* magnesium sulphide (#216), (110) face: band alignment in G0W0 (on r2SCAN's bands) G₀W₀ ionization energy (IE) of the lowest-energy facet 8.17 eV, depth of the G0W0 quasiparticle conduction band edge below the vacuum level 2.58 eV
* Li2HgSiO4 (#31), (010) face: band alignment in G0W0 (on r2SCAN's bands) G₀W₀ ionization energy (IE) of the lowest-energy facet 7.39 eV, depth of the G0W0 conduction band minimum below the vacuum level at the most stable surface 3.61 eV
* Ag2Ga2Te3S (#5), (110) face: band alignment in G0W0 (on r2SCAN's bands) G₀W₀ ionization energy (IE) of the lowest-energy facet 5.94 eV, depth of the G0W0 quasiparticle conduction band edge below the vacuum level 4.45 eV
* Nb3Sb5O15 (#30), (100) face: band alignment in G0W0 (on r2SCAN's bands) (remark: the crystal distorts in a learned potential) G₀W₀ ionization energy (IE) of the lowest-energy facet 5.37 eV, depth of the G0W0 quasiparticle conduction band edge below the vacuum level 2.03 eV
* Cd(C6H4N5)2·2H2O (P21/c), (11-1) surface: band alignment in G0W0 (on r2SCAN's bands) G₀W₀ ionization energy (IE) of the lowest-energy facet 8.50 eV, depth of the G0W0 conduction band minimum below the vacuum level at the most stable surface 2.85 eV
* ZnAlBS4 (#82), (110) face: band alignment in G0W0 (on r2SCAN's bands) G₀W₀ ionization energy (IE) of the lowest-energy facet 8.07 eV, depth of the G0W0 conduction band minimum below the vacuum level at the most stable surface 3.43 eV
* MgCd4S5 (#82), (210) face: band alignment in G0W0 (on r2SCAN's bands) G₀W₀ ionization energy (IE) of the lowest-energy facet 7.33 eV, depth of the G0W0 quasiparticle conduction band edge below the vacuum level 4.42 eV
* zinc-blende GeSi (#216), (110) face: band alignment in G0W0 (on r2SCAN's bands) G₀W₀ ionization energy (IE) of the lowest-energy facet 5.63 eV, depth of the G0W0 quasiparticle conduction band edge below the vacuum level 4.38 eV
* digallium tritelluride (#9), (010) face: band alignment in G0W0 (on r2SCAN's bands) G₀W₀ ionization energy (IE) of the lowest-energy facet 5.70 eV, depth of the G0W0 conduction band minimum below the vacuum level at the most stable surface 4.11 eV
* AlGePo (#166), (0001) face: band alignment in G0W0 (on r2SCAN's bands) G₀W₀ ionization energy (IE) of the lowest-energy facet 4.80 eV, depth of the G0W0 quasiparticle conduction band edge below the vacuum level 4.03 eV
* Bi6TeO12 (#148), (11-20) face: band alignment in G0W0 (on r2SCAN's bands) G₀W₀ ionization energy (IE) of the lowest-energy facet 5.91 eV, depth of the G0W0 quasiparticle conduction band edge below the vacuum level 2.09 eV
* SbB3O6 (#5), (20-1) face: band alignment in G0W0 (on r2SCAN's bands) G₀W₀ ionization energy (IE) of the lowest-energy facet 9.41 eV, depth of the G0W0 quasiparticle conduction band edge below the vacuum level 2.97 eV